{"formula": "tetragonal (P42/nmc) ZrO2 with Al on 12.5% of the cation sites and compensating vacancies on 3.12% of the O sites", "case": "clamped to the polar phase's (111) plane at 0% biaxial strain, in its own lowest orientation, one quasi-random Zr28Al4O62 cell", "xc": "PBEsol", "remark": "the same calculation in r2SCAN+rVV10 missed its lab check; the tetragonal cell is distorted, and is tetragonal only on average", "one third of the trace of the static dielectric tensor at fixed strain": 29.2, "out-of-plane static permittivity at fixed strain, fourfold axis about 55° from the film normal": 25.5, "smallest principal component of the clamped static dielectric tensor": 22.8, "intermediate principal component of the static permittivity tensor (clamped)": 30.4, "highest principal component of the static clamped-strain permittivity": 34.5}
{"formula": "sapphire (Al2O3)", "case": "F_O-Zr_Al associate, charge -2, atom: F with 2 Al at 1.81 to 1.93 Å, 5 O at 2.17 to 2.36 Å and 1 Zr at 2.20 Å, part of the defect", "xc": "PBEsol ΔSCF on r2SCAN geometries", "remark": "such values missed their lab check, which had only other elements", "F 1s XPS chemical shift vs. F on the O site (q = +1) [eV]": -4.14}
{"formula": "CuZn", "sg": "Pm-3m", "case": "in shear on (110) along [1-11], other stresses relaxed", "xc": "r2SCAN", "Cu–Cu distance for the most elongated Cu–Cu neighbor pair under 0% shear strain [angstrom]": 2.919, "Cu–Cu distance for the most elongated Cu–Cu neighbor pair under 1.4% shear strain [angstrom]": 2.943, "Cu–Cu distance for the most elongated Cu–Cu neighbor pair under 3.5% shear strain [angstrom]": 2.987, "Cu–Cu distance for the most elongated Cu–Cu neighbor pair under 4.4% shear strain [angstrom]": 3.007, "Cu–Cu distance for the most elongated Cu–Cu neighbor pair under 5.2% shear strain [angstrom]": 3.027, "Cu–Cu distance for the most elongated Cu–Cu neighbor pair under 5.7% shear strain [angstrom]": 3.038}
{"formula": "a shorted capacitor of tetragonal (P4mm) PbZr0.5Ti0.5O3 (001) between Ir(001) electrodes", "case": "17 cation planes thick, ending in PbO, ordered alloy, fcc Ir strained to fit the film, abrupt single-domain model", "xc": "TASK on r2SCAN+rVV10 geometries", "remark": "not checked against measurements", "through-thickness electric field in the film (positive along P, negative against it) [MV/cm]": 0.2}
{"formula": "ordered Ga0.25Al0.75P", "sg": "P-43m, no. 215", "case": "B_P, ordered alloy, elemental reference states for all atomic chemical potentials", "xc": "r2SCAN with HSE06 band edges + a polaron self-interaction correction", "remark": "not checked against measurements", "formation energy with the Fermi level at midgap [eV]": 3.73, "preferred defect charge q with the electron chemical potential at mid-gap [e]": -1}
{"formula": "gaseous YHEt2", "case": "name: diethylhydridoyttrium", "xc": "binary-encounter-Bethe (BEB) theory on Hartree-Fock orbitals with an ωB97M-V threshold", "remark": "not checked against measurements", "total electron-impact ionization cross section at 10 eV [Å²]": 0.635, "total electron-impact ionization cross section at 12 eV [Å²]": 1.84}
{"formula": "Ge(100)-(2×1):H (one H on each dimer atom) with 6.3 H per nm² replaced by Cl", "case": "removal of one surface atom as GeCl(g), 1.28 nm^2 surface supercell", "xc": "RPBE//r2SCAN+rVV10", "remark": "not checked against measurements; an upper bound", "energy of removal at the most favourable site found, using surface ligands where any are needed [eV]": 3.30}
{"formula": "amorphous gallium zinc oxide with an atomic Ga:Zn ratio of 1:5", "case": "Ga atom (bonded to 4 O; 3.76 Å from the defect) at interstitial H (charge +1; as a hydroxyl; nearest metals Zn at 2.4 Å, Ga at 2.5 Å, Zn at 2.6 Å, Ga at 2.6 Å and Zn at 2.8 Å)", "xc": "r2SCAN", "remark": "such values missed their lab check; a learned potential made the glass", "nuclear quadrupole coupling constant C_Q of ⁷¹Ga [MHz]": 27.3, "EFG asymmetry parameter η": 0.24}
{"formula": "second transition state in the aqueous oxidation of the Si-H bond of SiH(SiH3)2-H (a cluster model of silicon) by H2O2", "case": "6 further explicit waters, etchant at 1 mol/L, multistep oxidation; at this point: H-O forms, Si-H breaks, O-O breaks and H transfer", "xc": "ωB97M-V/SMD//B3LYP-D4", "Wiberg bond index of the Si–H bond to the leaving group": 0.69, "IAO partial charge of the central Si [e]": 0.48, "q_IAO(leaving H) [e]": -0.12}
{"formula": "WN", "sg": "Pm-3m, no. 221", "case": "Sn_W, chemical-potential range limited by precipitation of the pure elements or by vacancies forming spontaneously, without other compounds as competing phases", "xc": "optB86b-vdW on r2SCAN geometries", "remark": "not checked against measurements", "Sn impurity formation energy in the W-rich limit, referenced to bulk Sn [eV]": 4.18, "Sn impurity formation energy in the N-rich limit, referenced to bulk Sn [eV]": 3.09}
{"formula": "V2AlC", "sg": "P6_3/mmc, no. 194", "case": "Pd_Al", "xc": "r2SCAN", "remark": "not checked against measurements", "dissolution energy of Pd with elemental bulk Pd and Al as reference states [eV]": 0.29}
{"formula": "Si vacancy close to the interface of a Si0.5Ge0.5 epilayer pseudomorphically strained to Si(001)", "case": "4.8 Å into Si from interface 1, 4-fold Si-coordinated site", "xc": "HISS", "remark": "one site in one model; one charge is only metastable; the same calculation in HSE06 missed its lab check", "+1/0 trap level above the Si0.5Ge0.5 valence band edge [eV]": -0.05}
{"formula": "monoclinic ZrO2", "sg": "P21/c", "case": "C on O's site next to Sr on Zr's site, charge +1, spin 1/2, on the O site with 3 Zr at a mean 2.09 Å, about C1 symmetry, nucleus: Zr with 6 O at 2.00 to 2.30 Å and 1 C at 2.43 Å, 2.43 Å from the atom with the most spin", "xc": "DD-PBE0 on HSE06 geometries", "remark": "this charge is never the stable one", "quadrupole interaction constant eQV_zz/h for zirconium-91 [MHz]": -51.0, "Voronoi spin population of the atom [electrons]": 0.067}
{"formula": "MFM capacitor at V = 0 (film: Pca21 Hf0.5Zr0.5O2 (001), both electrodes: RuO2 (100) with O termination)", "case": "8 cation planes thick, ordered alloy, rutile RuO2 strained to fit the film, abrupt single-domain model, polarization counted from cubic fluorite, with 1/2 O removed for each outermost cation at its top interface, polarized away from the top interface", "xc": "spin-polarized r2SCAN+rVV10 on geometries relaxed without spin", "remark": "not checked against measurements; an energy is sensitive to spin; the reference film became distorted at an interface; includes any change in the interface's reconstruction", "energy of the oxygen-poor interface relative to the stoichiometric one (uncorrected, chemical potential set by O2 at 0 K) [eV per O removed]": 2.47}
{"formula": "amorphous indium zinc oxide with an atomic In:Zn ratio of 1:1", "case": "Zn atom (bonded to 4 O; 2.62 Å from the defect) at interstitial H (charge +1; as a hydroxyl; nearest metals Zn at 2.5 Å, Zn at 2.6 Å, Zn at 2.6 Å, In at 2.6 Å and In at 2.8 Å)", "xc": "r2SCAN", "remark": "such values missed their lab check; a learned potential made the glass", "⁶⁷Zn NMR quadrupolar coupling parameter C_Q [MHz]": 24.9, "EFG asymmetry parameter η": 0.41}
{"formula": "CH3OH* dissociation to CH3O* + H* on CO/Rh(211) with 9.4 CO species/nm²", "case": "cell cross-section 1.07 nm^2", "xc": "rev-vdW-DF2", "remark": "this method missed its lab check on clean surfaces' barriers; the layer rearranges into a higher form than its reference, and a lower one may exist; any barrier to entering the layer is left out", "transition-state energy relative to the gas-phase reactant [eV]": 0.13}